Computed values

A surface Ni atom (bonded to 4 Si, and to C and Mo of the adsorbate; 0.1 Å above the adsorbate-free surface's top heavy atom) beside intact adsorbed Mo(CO)6 on bare, unpassivated NiSi(010) (space group No. 62, Pnma setting, b shortest) (coverage 0.89 per nm²) was studied in PBEsol ΔSCF on r2SCAN+rVV10 geometries (remark: its lab check passed, but had no case like this; the thin slab distorts; the surface is metastable, as it has a lower form; at best metastable, as a reacted form is lower; a bond of the surface opens), where its core-level Ni 2p3/2 binding-energy shift (relative to the substrate's own line) equals -0.55 eV.